Within DFT-PBEsol, Ba6In2ON in Fm-3m is found to have a ΔHf of -0.87 eV/atom.
Ca2In2S5 in P-3m1 (+1.6% biaxial strain in the (0001) plane) was studied in r²SCAN+D3(BJ)-ATM, where its strain energy Es equals 3.844 meV per atom and its average in-plane stress (tensile positive) equals 1.506 GPa.
Within DFT-HSE06, InMgPt in No. 216 is found to have a DOS within ~0.4 eV of EF of 0.374 states/eV per atom and a maximum zone-centre vibrational frequency of the computational cell of 237.8 cm-1.
Ni2CuZn in C2/m (on the lattice of Ir2CuZn) was studied in DFT-r2SCAN (remark: without LO-TO splitting), where its highest Γ-point phonon frequency equals 191 cm-1.
Within DFT-HSE06, MnPb2TeO6 in No. 225 (remark: not the ground state) is found to have a maximum site-projected spin moment of 4.397 μB.
Within vdW-DF2, Al2B3N5 in No. 160 (P = 10 GPa) is found to have a V/N of 7.9 Å3/atom.
RuNiCuAl2 in I4mm (+1.2% uniaxial strain along [110]) was studied in OFR2, where its DOS within ~0.2 eV of EF equals 0.448 states/eV per atom.
Within DFT-HSE06, B2PSb in No. 26 is found to have a V/N of 14.4 Å3/atom.
Within DFT-r2SCAN, Zn2MgSe3 in No. 115 is found to have a computed energy gap of 2.20 eV.
W2CuNi in Pmm2 was studied in DFT-PBEsol, where its V/N equals 13.2 Å3/atom.
Within DFT-PBEsol, AlTiGe in No. 189 (remark: without LO-TO splitting) is found to have a highest Γ-point phonon frequency of 344 cm-1.
Within PBEsol+D3, CdCaOSe in No. 186 is found to have a ΔHf of -1.74 eV/atom.
PdRuLa2 in No. 38 was studied in OFR2, where its DOS within ~0.2 eV of EF equals 0.483 states/eV per atom and its avg. Fermi velocity vF equals 3.749 10⁵ m/s.
IrCsS2 in No. 166 was studied in MACE-MPA-0 (machine-learned potential), where its V/N equals 26.8 Å3/atom.
Within DFT-PBEsol, PbIn2CaBr6 in No. 146 is found to have a ΔHf of -1.23 eV/atom.
tin monocarbide in No. 136 was studied in B1WC, where its computed energy gap equals 1.85 eV.
AgNCO in No. 11 ([100] axis strained uniaxially by -4.5%) was studied in r²SCANh, where its computed Eg (direct) equals 4.362 eV.
Within TPSSh, Ti2PbO5 in No. 59 (P = 1.5 GPa) is found to have a computed energy gap of 3.04 eV.
Within OFR2, TaNbMo3 in R3m is found to have a ΔHf of -0.14 eV/atom.
Within DFT-r2SCAN, AgYNa2I2Br4 in No. 1 (remark: doubtful: the cell and its end members may not have kept one structure) is found to have a mixing energy relative to Na2YAgI6 and Na2YAgBr6 in the R3 structure of 0.358 meV per atom.
VTi2Si2 in No. 127 ([110] axis strained uniaxially by -0.5%) was studied in MACE-MPA-0 (machine-learned potential), where its V/N equals 14.6 Å3/atom.
Ag2Fe2SeTe3 in C2 was studied in DFT-r2SCAN (remark: not the ground state), where its D_calc equals 5.764 g/cc, its mean distance to the closest neighbouring atom equals 2.541 Å, its lattice parameter a equals 13.39 Å, its unit cell dimension b equals 6.199 Å, its c-axis lattice parameter equals 6.142 Å and its ∠(a, c) of the conventional cell equals 116.9 degrees.
AlClBr2 in P1 was studied in vdW-DF3-opt1, where its V/N equals 25.2 Å3/atom.
Zr2SSeTe2 in No. 156 ([11-20] axis strained uniaxially by +1%) was studied in vdW-DF3-opt2, where its DOS within ~0.2 eV of EF equals 0.248 states/eV per atom, its strain energy Es equals 0.610 meV per atom and its uniaxial stress σ (positive in tension) equals 0.793 GPa.